Simulation summary

| Compound | Symmetry | Method | Result |
|---|---|---|---|
| TlHP2O7 | P21/c | r2SCAN meta-GGA | electrons per atom (filled shells, Tl 6s) 0.7; band centre from the valence band top (filled shells, Tl 6s) -6.09 eV; electrons per atom (filled shells, Tl 6p) 0.7; band centre from the valence band top (filled shells, Tl 6p) -4.19 eV; electrons per atom (filled shells, H 1s) 0.4; band centre from the valence band top (filled shells, H 1s) -7.32 eV |
| CsAg2AlF6 | R-3 | r2SCAN meta-GGA | electrons per atom (filled shells, F 2p) 5.7; band centre from the valence band top (filled shells, F 2p) -3.38 eV |
| Nb3Fe8Al | R3m | r2SCAN meta-GGA | electrons per atom (filled shells, Nb 4d) 4.3; band centre from the Fermi level (filled shells, Nb 4d) -2.55 eV; electrons per atom (filled shells, Fe 3d) 6.8; band centre from the Fermi level (filled shells, Fe 3d) -2.63 eV; electrons per atom (filled shells, Al 3p) 2.6; band centre from the Fermi level (filled shells, Al 3p) -3.60 eV |
| RbFeTiS3 | Cmcm | r2SCAN meta-GGA | electrons per atom (filled shells, S 3p) 4.8; band centre from the valence band top (filled shells, S 3p) -4.00 eV |
| Au4InSb | Cm | r2SCAN meta-GGA | electrons per atom (filled shells, Sb 5s) 1.8; band centre from the Fermi level (filled shells, Sb 5s) -9.43 eV; electrons per atom (filled shells, Sb 5p) 3.5; band centre from the Fermi level (filled shells, Sb 5p) -3.56 eV |
| MnFeRuGe | F-43m | r2SCAN meta-GGA | electrons per atom (filled shells, Mn 3d) 5.7; band centre from the Fermi level (filled shells, Mn 3d) -2.66 eV; electrons per atom (filled shells, Fe 3d) 6.9; band centre from the Fermi level (filled shells, Fe 3d) -2.06 eV; electrons per atom (filled shells, Ru 4d) 7.6; band centre from the Fermi level (filled shells, Ru 4d) -2.89 eV |
| MnCo5Ge3 | P63/mcm | r2SCAN meta-GGA | electrons per atom (filled shells, Ge 4p) 3.1; band centre from the Fermi level (filled shells, Ge 4p) -4.57 eV |
| C6H6AgBF4N4 | Pc | r2SCAN+rVV10 | electrons per atom (filled shells, Ag 4d) 9.8; band centre from the valence band top (filled shells, Ag 4d) -2.22 eV; electrons per atom (filled shells, B 2p) 0.8; band centre from the valence band top (filled shells, B 2p) -7.47 eV; electrons per atom (filled shells, C 2p) 2.8; band centre from the valence band top (filled shells, C 2p) -5.61 eV |
| C15H15FN4O4 | P-1 | r2SCAN+rVV10 | electrons per atom (filled shells, N 2p) 3.3; band centre from the valence band top (filled shells, N 2p) -5.32 eV; electrons per atom (filled shells, F 2p) 5.3; band centre from the valence band top (filled shells, F 2p) -5.92 eV |
| LaZnGa4 | P6/mmm | r2SCAN meta-GGA | electrons per atom (filled shells, Ga 4s) 1.1; band centre from the Fermi level (filled shells, Ga 4s) -6.29 eV; electrons per atom (filled shells, Ga 4p) 2.2; band centre from the Fermi level (filled shells, Ga 4p) -3.41 eV |
| LaMn2As2 | I4/mmm | r2SCAN meta-GGA | electrons per atom (filled shells, La 5d) 2.1; electrons per atom (filled shells, La 4f) 0.2; band centre from the Fermi level (filled shells, La 4f) -2.27 eV; electrons per atom (filled shells, Mn 3d) 5.6; band centre from the Fermi level (filled shells, Mn 3d) -3.62 eV; electrons per atom (filled shells, As 4s) 1.6 |
| Ti4Ni3Zn | R-3m | r2SCAN meta-GGA | electrons per atom (filled shells, Ti 3d) 3.0; band centre from the Fermi level (filled shells, Ti 3d) -1.97 eV; electrons per atom (filled shells, Ni 3d) 8.8; band centre from the Fermi level (filled shells, Ni 3d) -2.47 eV; electrons per atom (filled shells, Zn 3d) 9.9; band centre from the Fermi level (filled shells, Zn 3d) -7.39 eV |
| La3Zn4Sn4 | Immm | r2SCAN meta-GGA | electrons per atom (filled shells, La 5d) 2.4; band centre from the Fermi level (filled shells, La 5d) -2.05 eV; electrons per atom (filled shells, La 4f) 0.1; band centre from the Fermi level (filled shells, La 4f) -1.63 eV; electrons per atom (filled shells, Zn 3d) 9.9; band centre from the Fermi level (filled shells, Zn 3d) -7.86 eV |
| ScHf3Ni2 | Pmc21 | r2SCAN meta-GGA | electrons per atom (filled shells, Sc 3d) 1.8; band centre from the Fermi level (filled shells, Sc 3d) -1.69 eV; electrons per atom (filled shells, Hf 5d) 3.2; band centre from the Fermi level (filled shells, Hf 5d) -2.11 eV; electrons per atom (filled shells, Ni 3d) 8.7; band centre from the Fermi level (filled shells, Ni 3d) -2.56 eV |
| Pu2I3F | C2/m | r2SCAN+rVV10 | electrons per atom (filled shells, Pu 6d) 1.4; band centre from the valence band top (filled shells, Pu 6d) -4.00 eV; electrons per atom (filled shells, Pu 5f) 5.7; band centre from the valence band top (filled shells, Pu 5f) -0.81 eV; electrons per atom (filled shells, I 5p) 5.1; band centre from the valence band top (filled shells, I 5p) -4.26 eV |
| TaNbFe2Sb2 | Pm | r2SCAN meta-GGA | electrons per atom (filled shells, Sb 5s) 1.4; band centre from the valence band top (filled shells, Sb 5s) -10.34 eV; electrons per atom (filled shells, Sb 5p) 3.5; band centre from the valence band top (filled shells, Sb 5p) -3.89 eV |